* ZrZn₃ (space group P6₃/mmc), neutral Zr-site vacancy (V_Zr), zinc-rich, 24 atoms/cell: PET-MAD-S 1.6 (machine-learned potential) formation energy E_f 0.67 eV
* GaAlBi2 (space group R3m), (11-20) surface, 4.5 Å film: HISS VBM depth below vacuum 5.05 eV
* Ge₇S₂SeTe₄ (space group Cm), neutral S-on-Ge antisite (S_Ge) (site 7 of 7), supercell size: 42 atoms: HSEsol calculated largest energy gap near the Fermi level 0.276 eV, calculated gap between the highest occupied and lowest unoccupied levels 0.000 eV
* La₂LuScO₆ (space group P6̄m2), Cl on the O site (Cl_O) (next to 3 Lu), 1/24 substitution: SOGGA total magnetic moment per cell 1 μB, largest atomic spin magnetic moment 0.147 μB
* Fe₂Ni₅ (space group C2/c), (001) facet, 12.7-Å-thick slab: DFT (r2SCAN) specific surface energy 2.60 J/m²
* GaAl₅ (space group P3̄m1): DFT (r2SCAN) average volume per atom 16.0 Å³/atom
* CaO₃, (010) film, t ≈ 9 Å, outermost O atoms replaced with Se: DFT-PBEsol (remark: doubtful) calculated E_g (direct) 1.841 eV
* TiV₅ (space group C2/m), Zr on the Ti site (Zr_Ti), 1/4 substitution: DFT-PBEsol substitution energy 0.54 eV
* IrRh₃Cu₃ (space group P6₃/m), (0001) facet, 8.6-Å-thick slab: DFT-PBEsol E_vac − E_F 5.22 eV
* Mg₄Zr₄ZnCd (space group Cmmm): MACE-MPA-0 (machine-learned potential) bulk modulus 62 GPa
* Y₃C₂ (space group P3̄m1), (112̄0) facet, 5.4-Å-thick slab: hybrid DFT (HSE06) density of states within about 0.2 eV of the Fermi energy 0.590 states/eV per atom
* Zn₃CuSn₃SiP₈ (space group C2): hybrid DFT (HSE06) calculated E_gap 0.00 eV
* Nb₃C₂ (space group P4/mbm): PET-MAD-S 1.6 (machine-learned potential) bulk modulus 229 GPa
* Ir₃Zn (space group P6̄m2), (112̄0) facet, 4.1-Å-thick slab: DFT (r2SCAN) density of states within about 0.2 eV of the Fermi energy 1.333 states/eV per atom
* AgCu₃Au₄Sn₄ (space group C2/m), (010) facet, 6.5-Å-thick slab: DFT (r2SCAN) (remark: doubtful: the k-mesh, or the interpolation on it, may be too coarse) density of states within about 0.2 eV of the Fermi energy 0.279 states/eV per atom
* CaPS₃, neutral P-site vacancy (V_P) in a sheet, 40-atom cell, chemical potentials of the pure elements: r²SCAN+D3(BJ)-ATM formation energy E_f 4.35 eV